Calculated properties

Calculations on KNiMn3O8 (space group R-3m, #166) (double counting: following, kelvin: 600) with PBEsol+DMFT at 600 K yield a magnetic ions' share of the states at the poorer edge of that gap of 0.0 %.
Calculations on W2FeNiB2 (space group Pmn21) (no spin) with DFT-r2SCAN yield a density of 13.70 g/cm³, a cohesive energy of 6.58 eV/atom and a states at Fermi level of 0.336 per eV per atom.
Calculations on CsMoTeO6 (space group Imma) with DFT-PBE yield a formation energy of -1.57 eV per atom.
Calculations on PdHg (space group I41/amd, #141) with DFT-r2SCAN yield a formation energy of -0.14 eV per atom. Experiment gives PdHg (P4/mmm) a formation enthalpy of -11.3 kcal/mol, or -0.245 eV/atom.
Calculations on Cs3InH6 (space group C2/m, #12) with AFQMC on cohesion (with the RPA's size correction) yield a cohesive energy by AFQMC of 2.04 eV per atom and a share of the cohesive energy that comes from correlation of 34 %.
With PBEsol+DMFT at 600 K, paramagnetic, we obtain for SrMnO2 (space group R-3m, #166) (double counting: following, kelvin: 600) a gap of the paramagnet by DMFT of 4.2 eV, a paramagnet's largest lasting local moment along one axis by DMFT of 4.9 μB and a largest instantaneous local moment along one axis by DMFT of 4.88 μB.
Calculations on hexagonal La2O2S (space group P-3m1, #164) with DFT-PBE yield a shear modulus of 49.2 GPa and a Young's modulus of 126 GPa.
Calculations on NaGeAsO5 (space group P1) with DFT-r2SCAN yield a density of 4.72 g/cm³, an energy above competing phases of 35 meV/atom and a cohesive energy of 4.43 eV/atom.
With DFT-r2SCAN, we obtain for K2ZrGe2O7 (space group C2/c, #15) a density of 4.08 g/cm³, an energy above competing phases of -43 meV/atom and a cohesive energy of 5.35 eV/atom.
With DFT-HSE06, we obtain for SrCaMg2Si2 (space group P21/m) a theoretical least direct gap of 0.33 eV.
Calculations on PdCr2O4 (space group P-1, #2) with DFT-r2SCAN yield a formation energy of -1.81 eV per atom.
With DFT-r2SCAN, we obtain for ZrFe5 (space group F-43m, #216) a magnetic moment of 1.95 μB per atom.